cobalt monosilicide (CoSi) (P2$_1$3, no. 198), unsupported nanowire of diameter 0.65 nm with its axis along [100], made, 14 atoms per repeat, as Co7Si7, 300 K, current along the wire
functional: DFT (r2SCAN)
remark: not checked against measurements; partly reconstructed from the ideal cut; magnetic here, unlike the bulk, perhaps spuriously; very sensitive to the Fermi level
ballistic conductance G with a rigid -0.2 eV shift of the Fermi level: 2.51 G₀
ballistic conductance G with a rigid -0.1 eV shift of the Fermi level: 2.33 G₀
ballistic conductance G with a rigid +0.1 eV shift of the Fermi level: 1.52 G₀
ballistic conductance G with a rigid +0.2 eV shift of the Fermi level: 1.52 G₀

wurtzite AlN (P63mc), B on Al's site, neutral, 1e20 defects/cm³
functional: PBEsol (partly with r²SCAN force constants) + T-matrix and Boltzmann transport
remark: the same calculation in r2SCAN missed its lab check
in-plane (⊥ c) lattice thermal conductivity at 300 K: 240 W/(m K)
lattice thermal conductivity along the c axis at 300 K: 220 W/(m K)

amorphous In-Ga-Zn oxide (In:Ga:Zn = 1:3:6), O atom (bonded to 4 Zn; 3.78 Å from the defect) at interstitial H (charge -1; as H on metal; nearest metals Ga at 1.6 Å, Zn at 1.9 Å, Ga at 2.5 Å, Zn at 3.2 Å and Zn at 3.5 Å)
functional: HSE06 on r²SCAN geometries
remark: such values missed their lab check; a learned potential made the glass; usually not the lowest form at this charge
¹⁷O quadrupolar coupling constant C_Q: 0.68 MHz

the reaction SiN(CH3)2* → N(CH3)2* + Si* on Si-terminated TaSi2(10-12)
functional: RPBE//rev-vdW-DF2
remark: not checked against measurements
ΔE$_{rxn}$ (species adsorbed separately): 0.04 eV

monoclinic (P21/c) ZrO2 with Ga on 12.5% of the cation sites and compensating vacancies on 3.12% of the O sites, stress-free, one quasi-random Zr28Ga4O62 cell
functional: HSE06 on r²SCAN+rVV10 geometries
remark: not checked against measurements
calculated electronic band gap (counting any defect levels): 5.2 eV

single Pt atom on freestanding pristine graphene, where it lands
functional: r²SCAN+rVV10
electrons lost by Pt according to Bader charge analysis: 0.02 e
Pt magnetic moment (Hirshfeld): 0.00 Bohr magnetons
total magnetisation: 0 Bohr magnetons
minimum Pt–C distance: 2.07 angstrom

Rh(acac)(CO)2 adsorbed on Si-terminated MnP-type RhSi(011) (axes b < a < c), acac: acetylacetonate
functional: optB88-vdW//rev-vdW-DF2
remark: the same calculation in rev-vdW-DF2 missed its lab check on binding energies
harmonic Gibbs free energy of adsorption at 10 Pa and 200 °C: -1.51 eV
harmonic Gibbs free energy of adsorption at 10 Pa and 300 °C: -1.21 eV
harmonic Gibbs free energy of adsorption at 10 Pa and 400 °C: -0.92 eV

interstitially incorporated Li in amorphous Y$_2$Si$_2$O$_7$, charge +1, mean over cells
functional: RPA on r²SCAN's orbitals
remark: not checked against measurements; a learned potential made the glass; from 1 of 2 cells
change from r2SCAN in the barrier to migrate 10 Å from the lowest site: -0.03 eV

bare Co(0001), surface Co atom (bonded to 9 Co, and to Si of the adsorbate; 0.1 Å above the adsorbate-free surface's top heavy atom; one of 2 alike) beside reacted SiHMe3 (split into C3H9Si (on Co) and H (on Co)), coverage 1.19 per nm²
functional: r²SCAN+rVV10
remark: other products may be lower
min. Co-Co bond distance: 2.43 angstrom
longest Co–Co bond length: 2.50 angstrom
length of the Co-Si bond to the adsorbed species: 2.73 angstrom

deposition of solid Mo from gaseous MoF$_6$ and HCOOH by MoF$_6$ + 3 HCOOH → Mo + 3 CO$_2$ + 6 HF, with all other species gaseous
functional: CCSD(T) with measured sublimation enthalpies
reaction enthalpy at 298 K: -1.46 eV

In-doped rutile TiO$_2$ with 2 In replacing Ti and 2 interstitial Li per 8 formula units, lowest arrangement found, stress-free, space group C2, the ideal rutile cell's axes a ≤ b, single domain at 0 K and fixed strain
functional: r²SCAN+rVV10 with PBEsol's Born charges and ε∞
remark: this method missed its lab check; the cell is polar, so this may be a frozen ferroelectric's response; undoped rutile TiO2 comes out much too soft
secant permittivity along c between ±1 MV/cm: 81.4
induced polarization at 1 MV/cm in the stiffer direction along the c axis: 6.43 μC/cm²
electrostatic energy density stored under a c-axis field of 1 MV/cm in the stiffer sense: 3.12 J/cm³
field-induced polarization at 1 MV/cm along c (softer field polarity): 7.81 μC/cm²
stored energy density at 1 MV/cm along c (softer field polarity): 4.01 J/cm³

pristine Si(001)(2×1), band of the bend of SiH bonded to C and two Si (mixed with the skeletal bend at C bonded to four Si; C-Si stretch of SiH bonded to C and two Cl; the higher in wavenumber of 2 such; one mode per cell) at the reacting site after the step SiH2Cl2(g) → SiHCl2* + H* (at the two atoms of one dimer (bare Si and bare C)), 2.4 nm² cell
functional: r²SCAN+rVV10
remark: the product may have lower forms
participation of the named motion in the band: 51 %

reduced-density amorphous InGaZnO$_4$ (ρ = 5.53 g cm⁻³), O atom (neighbours Ga at 1.82 Å (which has 4 O), In at 2.14 Å (4 O), In at 2.19 Å (6 O); 2.94 Å from the defect) at an O vacancy holding two H (charge 0; as two H on metals; the missing O was bonded to 2 In and 2 Zn; nearest metals In at 2.0 Å, Zn at 2.2 Å, In at 2.3 Å, Zn at 2.5 Å and Zn at 3.5 Å)
functional: r²SCAN ΔSCF
remark: not checked against measurements; a learned potential made the glass
oxygen 1s core-level binding energy minus its mean value in the film without defects: -0.36 eV

amorphous In-Ga-Zn oxide (In:Ga:Zn = 2:1:1), In atom (bonded to 6 O; 3.24 Å from the defect) at interstitial H (charge +1; as a hydroxyl; nearest metals Zn at 2.5 Å, In at 2.5 Å, In at 2.6 Å, Ga at 2.7 Å and In at 3.1 Å)
functional: DFT (r2SCAN)
remark: such values missed their lab check, which had only other elements; a learned potential made the glass; the sign means little, as η is near 1
C_Q(¹¹⁵In): 106 MHz
quadrupolar asymmetry: 0.98

clean Ru(0001) surface, band of the wag of CH2 bonded to C and three Ru (mixed with the twist of CH2 bonded to C and three Ru; antisymmetric deformation of CH3 bonded to C; one mode per cell) at the reacting site before the step Et* + H* → C2H6 (earlier: C2H6 dissociates at a bond to H), 1.0 nm² cell
functional: r²SCAN+rVV10
remark: such values missed their lab check in r2SCAN+rVV10
harmonic vibrational frequency: 1427 cm^-1
vibrational wavenumber in the harmonic approximation with hydrogen exchanged for deuterium: 1064 cm^-1

bare m-ZrO$_2$(-111) surface, ordered monolayer of the carboxylic acid C13H26O2 (R-COOH → RCOO* + H*, R = dodecyl, H* on a surface anion), 4.51 molecules per nm², 2 per cell
functional: BEEF-vdW on rev-vdW-DF2 geometries
remark: not checked against measurements
reaction energy per molecule relative to the uncoated surface and gas-phase molecules (negative = favorable): -2.13 eV